DFT results

r2SCAN gives Nb-site Sb (SbNb) in niobium monohydride (NbH) (I4/mmm, no. 139) (1 of 16 replaced) a substitutional energy of 1.46 eV.

PBE gives SrAl$_4$(100) surface (I4/mmm, no. 139) (8.8 Å thin film) (remark: doubtful: it includes the strain energy of another functional's geometry) an E$_{surf}$ of 0.86 J m-2.

PBEsol+D3 predicts that a neutral vacant Se site (VSe) (site 2 of 2) in Zn$_3$S$_2$Se (P3m1, no. 156) (36-atom cell, chemical potentials of the pure elements) (remark: doubtful: it includes the strain energy of another functional's geometry) has a formation enthalpy of 3.81 eV.

PBEsol gives the (001) surface of Ru2Ni2Cu (C2/m) (10.8 Å film) a mean density of states in a window of roughly ±0.2 eV centred on E$_F$ of 1.488 states/eV per atom.

PBEsol gives Ag$_3$In$_2$BiO$_6$ (C2/m, no. 12) a theoretical E$_g$ of 1.83 eV.

Experimentally, BN (cubic, F-43m) has an electron affinity of -0.3 eV. HSE06 gives a 2D sheet of boron nitride (BN) (Fmm2, no. 42) (2-layer) a conduction band minimum below the vacuum level of 1.10 eV.

PBE predicts that HgZn$_7$Se$_8$ (Pm, no. 6) has an atomic volume of 24.4 Å^3/atom.

r2SCAN predicts that NbAl$_5$ (P6$_3$22, no. 182) has an atomic volume of 16.0 Å^3/atom.

MACE-MPA-0 (machine-learned potential) predicts that a neutral Mo-on-W antisite (site 1 of 3) in W3MoGeSi7 (Cm) (36-atom cell, from the pure elements) has a formation enthalpy of -0.43 eV.

LDA gives Li$_2$FeNiO$_4$(100) surface (I$\bar{4}$m2, no. 119) (3.9 Å thin film) a theoretical E$_g$ of 0.00 eV.

r2SCAN+D3(BJ) gives a 2D sheet of Hf$_4$S$_5$Se$_3$ (Cm, no. 8) (1 layer thick) a cleavage energy E$_{cl}$ of 0.32 J m-2.

PBEsol gives Zn4TiSiO8 (F-43m) an atomic volume of 10.2 Å^3/atom.

LDA gives Y$_2$Sc$_2$InN$_5$ (C2/m, no. 12) a ΔE$_f$ of -1.73 eV per atom.

LDA gives a neutral Si-on-Sn antisite defect (SiSn) in SnSi$_7$ (P$\bar{4}$3m, no. 215) (tin-rich, 64 atoms/cell) (remark: doubtful: it includes the strain energy of another functional's geometry) a formation enthalpy of -0.53 eV.

PBEsol gives Ti$_3$GaO$_6$ (R3, no. 146) a net spin moment of 0.06 μ_B/atom.

LDA predicts that Lu$_2$Pd$_2$Pb(100) surface (P4/mbm, no. 127) (11.5 Å thin film) has a mean density of states in a window of roughly ±0.2 eV centred on E$_F$ of 0.518 states/eV per atom.

PET-MAD-S 1.6 (machine-learned potential) predicts that Cu$_2$IBr (P$\bar{4}$m2, no. 115) has an atomic volume of 24.9 Å^3/atom.

HSE06 predicts that the (010) surface of MgGeP2 (Pna21) (16.3 Å film) has a conduction band minimum below the vacuum level of 3.80 eV.

HSE06@PBE gives LiAgReI$_6$ (R3, no. 146) a net spin moment of 0.33 μ_B/atom.

PBEsol predicts that Y$_3$BiO$_4$Se$_2$ (Amm2, no. 38) (remark: doubtful) has a m$_e$* of 0.93 m0.

PET-MAD-S 1.6 (machine-learned potential) predicts that the (100) surface of matlockite-type SrFBr (P4/nmm) (10.5 Å film) has an E$_{surf}$ of 0.54 J m-2.

PET-OMat-S (machine-learned potential) predicts that MnFeTe$_2$(11$\bar{2}$0) surface (P$\bar{3}$m1, no. 164) (6.1 Å thin film) has an E$_{surf}$ of 0.54 J m-2.

PBE predicts that the (001) surface of Fe2Co (Fmmm) (18.1 Å film) has an E$_{surf}$ of 2.47 J m-2.

SevenNet-l3i5 (machine-learned potential) gives GdCuAl$_3$(100) surface (I4mm, no. 107) (8.3 Å thin film) an E$_{surf}$ of 1.15 J m-2.